{"formula": "TiF3", "sg": "Pm-3m", "case": "Ru substituting for Ti, 1 in 8", "xc": "BLYP", "density of states within about 0.4 eV of the Fermi energy [states/eV per atom]": 0.446, "spin polarization near the Fermi level [%]": 93.51, "net μ_spin per cell [μB]": 5.978, "maximum site-projected spin moment [μB]": 0.953}
{"formula": "KPbP", "sg": "P6₃mc, No. 186", "case": "P_Pb⁰ defect, relative to the pure elements, supercell of 24 atoms", "xc": "vdW-DF2", "remark": "doubtful: it includes the strain energy of another functional's geometry", "formation energy E_f [eV]": 0.48}
{"formula": "B1 cadmium oxide", "case": "Br_O defect, 1 out of 16", "xc": "rSCAN", "remark": "doubtful: it includes the strain energy of another functional's geometry", "ΔE_sub [eV]": 3.08}
{"formula": "delta-FeAl₃Si₂", "sg": "Pbcn, No. 60", "xc": "r²SCAN", "lattice parameter a [Å]": 6.026, "lattice parameter b [Å]": 6.027, "lattice constant c [Å]": 9.394}